Calculated properties

Formula  Space group  Case  Functional  Remark  Result
amorphous In-Ga-Zn-O (In:Ga:Zn = 1:1:2)  -  O atom (of those within 4 Å) whose 1s level changes most at an O vacancy (charge 0)  r2SCAN ΔSCF  not checked against measurements; a learned potential made the glass; some sites may ionize in a larger cell; some sites aren't minima in HSE06; some sites include a lasting rearrangement of the glass  core-level O 1s binding-energy shift (relative to its element's mean in the defect-free film, mean over 32 sites) -0.06 eV; core-level O 1s binding-energy shift (relative to its element's mean in the defect-free film, lowest of 32 sites) -1.13 eV; core-level O 1s binding-energy shift (relative to its element's mean in the defect-free film, highest of 32 sites) 0.77 eV; scatter (1σ) of the core-level O 1s binding-energy shift (over 32 sites) 0.46 eV; core-level O 1s binding-energy shift (relative to its element's mean in the defect-free film, mean over the 4 sites where it's bonded to 2 Ga and 1 Zn) 0.21 eV; core-level O 1s binding-energy shift (relative to its element's mean in the defect-free film, mean over the 3 sites where it's bonded to 1 Ga and 3 Zn) 0.35 eV
4H-SiC  P6_3mc  Sc–O defect pair (Sc_Si–O_C), 4H polytype, charge +1, on the C site with 4 Si at 1.88 to 1.90 Å and the Si site with 4 C at 1.88 to 1.89 Å, atom: O with 3 Si at 1.92 to 1.93 Å and 1 Sc at 2.12 Å, part of the defect  PBEsol ΔSCF on r2SCAN geometries  such values missed their lab check  core-level O 1s binding-energy shift (relative to O on C's site at charge +2) -0.39 eV
amorphous In-Ga-O with In:Ga = 3:1  -  O atom (neighbours Ga at 1.89 Å (which has 4 O), Ga at 1.93 Å (4 O), In at 2.30 Å (6 O), In at 2.32 Å (5 O)), defect-free, quenched sample 6  r2SCAN ΔSCF  not checked against measurements; a learned potential made the glass  core-level O 1s binding-energy shift (relative to its element's mean in the defect-free film) 1.00 eV
amorphous In-Zn-O with In:Zn = 1:3  -  O atom (neighbours Zn at 2.05 Å (which has 4 O), In at 2.07 Å (5 O), In at 2.15 Å (5 O), In at 2.39 Å (5 O); 3.62 Å from the defect) at an O vacancy holding one H (charge -1; as H on metal; the missing O was bonded to 2 In and 2 Zn; nearest metals Zn at 1.9 Å, In at 1.9 Å, Zn at 2.1 Å, In at 2.4 Å and Zn at 2.7 Å)  HSE06 ΔSCF on r2SCAN geometries  not checked against measurements; a learned potential made the glass; it may ionize in a larger cell; metals trap two of the electrons, and in HSE06 such forms are almost never as stable as charge +1; without the cell's charged background, about 0.2 eV higher per unit of positive charge  core-level O 1s binding-energy shift (relative to its element's mean in the defect-free film) -0.02 eV
clean (10-10) surface of AlN  -  O atom (in C12H10Co2O6; bonded to C, and to Al of the surface; O-C 1.28 Å, O-surface Al 1.88 Å; one of 3 alike) of reacted dicobalt hexacarbonyl tert-butylacetylene (rearranged), coverage 0.59 per nm²  r2SCAN ΔSCF on r2SCAN+rVV10 geometries  not checked against measurements; other products may be lower  core-level O 1s binding-energy shift (relative to O bonded to C in gaseous CCTBA) -2.53 eV; initial-state part of the O 1s shift (relative to O bonded to C in gaseous CCTBA) -1.39 eV; final-state (screening) part of the O 1s shift (relative to O bonded to C in gaseous CCTBA) -1.14 eV
TiN(001)/monoclinic HfO2(010)/TiN(001) capacitor  -  O atom (bonded to 4 Hf at 2.09 to 2.48 Å; 2.5 Å from the defect's centre; 4.2 Å into the monoclinic HfO2(010) from the electrode's outer plane) at an O vacancy (4.4 Å into the monoclinic HfO2(010) from the electrode's outer plane) in a stack  PBEsol ΔSCF on r2SCAN geometries  atoms' shifts narrowly missed their lab check; one small model of the interface; the stack has a lower, rebuilt form  core-level O 1s binding-energy shift (relative to the same atom without the defect) 0.15 eV; initial-state part of the O 1s shift (relative to the same atom without the defect) 0.24 eV; final-state (screening) part of the O 1s shift (relative to the same atom without the defect) -0.09 eV
amorphous Ga-Zn-O with Ga:Zn = 1:5  -  O atom (neighbours Zn at 1.95 Å (which has 4 O), Zn at 1.96 Å (4 O), Zn at 2.01 Å (4 O), Zn at 2.07 Å (4 O)), defect-free, quenched sample 6  LAK ΔSCF on r2SCAN geometries  not checked against measurements; a learned potential made the glass  core-level O 1s binding-energy shift (relative to its element's mean in the defect-free film) -0.08 eV
amorphous In-Ga-Zn oxide (In:Ga:Zn = 5:1:3)  -  O atom (of a hydroxyl; neighbours Zn at 2.02 Å (which has 4 O), Zn at 2.03 Å (4 O), Zn at 2.08 Å (4 O); H at 0.997 Å; 1.0 Å from the defect) at interstitial H (charge +1; as a hydroxyl; nearest metals Zn at 2.3 Å, Zn at 2.4 Å, Zn at 2.6 Å, In at 2.8 Å and Zn at 3.0 Å)  r2SCAN ΔSCF  a learned potential made the glass; without the cell's charged background, about 0.2 eV higher per unit of positive charge  core-level O 1s binding-energy shift (relative to its element's mean in the defect-free film) 1.65 eV
SiO2 on Si0.75Ge0.25(001) strained to Si  -  O atom (bonded to 2 Si at 1.57 to 1.75 Å with an angle of 136°; 2.3 Å from the defect's centre; 3.1 Å into the amorphous SiO2 from the interface) at interstitial H (charge -1; 4.5 Å into the amorphous SiO2 from the interface) in a stack  r2SCAN ΔSCF on HSE06 geometries  atoms' shifts narrowly missed their lab check; one small model of the interface; the alloy is an ordered stand-in  core-level O 1s binding-energy shift (relative to the mean line inside the amorphous SiO2 without the defect) -2.67 eV
HfO2 on In3GaZn2O8 (both amorphous)  -  O atom (bonded to 1 H at 0.98 Å and 2 Hf at 2.22 to 2.32 Å; bonded to the added H; 5.7 Å into the amorphous HfO2 from the interface) at interstitial H (charge +1; 5.6 Å into the amorphous HfO2 from the interface) in a stack  PBEsol ΔSCF on HSE06 geometries  atoms' shifts narrowly missed their lab check; one small model of the interface  core-level O 1s binding-energy shift (relative to the mean line inside the amorphous HfO2 without the defect) 1.56 eV; initial-state part of the O 1s shift (relative to the mean line inside the amorphous HfO2 without the defect) 1.01 eV; final-state (screening) part of the O 1s shift (relative to the mean line inside the amorphous HfO2 without the defect) 0.55 eV
HfZrO4  Pc  La–Ga defect pair (La_Zr–Ga_Hf), polar orthorhombic phase, Hf and Zr in alternate (001) planes, charge -2, atom: O with 1 Hf at 2.03 Å and 2 Zr at 2.11 to 2.12 Å, 2.7 Å from the defect  r2SCAN ΔSCF  such values missed their lab check  core-level O 1s binding-energy shift (relative to the same site in the perfect crystal) -0.85 eV; core-level O 1s binding-energy shift (relative to the mean over O's sites in the perfect crystal) -0.63 eV; initial-state part of the O 1s shift (relative to the same site in the perfect crystal) -0.83 eV; final-state (screening) part of the O 1s shift (relative to the same site in the perfect crystal) -0.02 eV
glassy Ga2O3  -  O atom (of a hydroxyl; neighbours Ga at 1.88 Å (which has 4 O), Ga at 1.93 Å (5 O); H at 0.979 Å; 0.98 Å from the defect) at an O vacancy holding two H (charge +2; as one H on metal and a hydroxyl; the missing O was bonded to 3 Ga; nearest metals Ga at 1.9 Å, Ga at 2.3 Å, Ga at 2.5 Å, Ga at 2.7 Å and Ga at 2.9 Å)  HSE06 ΔSCF on r2SCAN geometries  a learned potential made the glass; without the cell's charged background, about 0.2 eV higher per unit of positive charge  core-level O 1s binding-energy shift (relative to its element's mean in the defect-free film) 1.92 eV